Crystal  Symmetry  Case  Method  Density of states within about 0.4 eV of the Fermi level [states/eV per atom]
Sc2YN  R-3m  point defect V_{Sc}^0, 36 atoms/cell  HSE06  0.772
Cr3C2  Cmcm  point defect Mo_{Cr} (site 2 of 2), 1/18 substitution  HSE06  0.442